| Compound | Space group | Theory | Remark | Result |
|---|---|---|---|---|
| LaCeMn2Sb2O2 | P4mm, no. 99 | r2SCAN meta-GGA | - | other spins edge below the valence band top 0.45 eV; other spins edge above the conduction band bottom 0.03 eV |
| C10H9N3O2 | P-1 | r2SCAN+rVV10 | - | nearest neighbours (C–H) 1.08 Å; nearest neighbours (O–N) 1.23 Å; nearest neighbours (C–C) 1.33 Å; nearest neighbours (C–N) 1.33 Å; nearest neighbours (N–N) 1.35 Å |
| PuGeOSe2 | P21/m | r2SCAN meta-GGA | - | sizes of spin moments (with spin-orbit coupling, Pu) 3.81 μB; net spin moment (with spin-orbit coupling) 4.18 μB per formula unit |
| Ca2MgN | R-3m, no. 166 | r2SCAN meta-GGA | metallic, and in good metals electrons carry most of the heat | bulk over shear modulus 2.04; longitudinal sound speed 5.42 km/s; transverse sound speed 2.95 km/s; mean sound speed 3.29 km/s; Debye temperature 340 K; minimum lattice thermal conductivity 0.76 W/(m K) |
| HfIrCu | Cmcm, no. 63 | r2SCAN meta-GGA | - | elastic constant (C11) 288 GPa; elastic constant (C12) 153 GPa; elastic constant (C13) 164 GPa; elastic constant (C22) 261 GPa; elastic constant (C23) 151 GPa; elastic constant (C33) 288 GPa |
| AlVMoO6 | P42nm, no. 102 | r2SCAN+U | - | energy above hull 21 meV/atom; density 5.01 g/cm³ |
| Cs2BiPaO6 | Fm-3m, no. 225 | r2SCAN meta-GGA | - | mean Bader charge (Cs) 0.83 e; mean Bader charge (Bi) 2.51 e; mean Bader charge (Pa) 2.94 e; mean Bader charge (O) -1.19 e |
| CuMgTi(PO4)3 | R3c, no. 161 | r2SCAN meta-GGA | - | shear modulus 65.4 GPa; Young's modulus 169 GPa; Poisson ratio 0.29; density 3.29 g/cm³; hydrostatic bulk modulus 135 GPa; universal anisotropy index 0.06 |
| V4O7F5 | P1 | HSE06 hybrid DFT | - | sizes of the largest moments within atomic spheres (V) 0.71 μB; sizes of the largest moments within atomic spheres (O) 0.11 μB |
| BaCuInSe3 | Cmcm | r2SCAN+rVV10 shifted to the HSE06 gap | - | refractive index at long wavelengths 2.95; electronic permittivity 8.72; refractive index at 589 nm 3.26; birefringence at long wavelengths 0.022; birefringence at 589 nm 0.634; onset of direct absorption at 1 per μm 0.96 eV |
| CaMg2Bi2 | P-3m1, no. 164 | r2SCAN+rVV10 | - | bulk over shear modulus 1.49; longitudinal sound speed 3.66 km/s; transverse sound speed 2.18 km/s; mean sound speed 2.41 km/s; Debye temperature 232 K; minimum lattice thermal conductivity 0.46 W/(m K) |
| LaCu2Au10 | Fmmm, no. 69 | r2SCAN meta-GGA | - | mean interband ε2 from 800 to 2500 nm 54 |